Co2Te3 (R-3, #148), reaction: release_Te; the RPA on a reaction (on r2SCAN's orbitals, with some energies from PBEsol) (remark: from its rivals); RPA-computed energy cost of separating out solid Te: 0.29 eV per Te atom